DFT (r2SCAN) gives CsTlRuF6 (#216) a magnetization M of 0.22 μB/atom.